First-principles data

We ran r2SCAN+rVV10 on InMoAs22Te12Se24 (P1) and found that its ρ is 5.61 g cm⁻³, its signed distance to the hull of all other phases (positive above) is 21 meV/atom, its cohesive energy (E_coh) is 2.97 eV atom⁻¹ and its total DOS at the Fermi energy is 0.00 per eV per atom.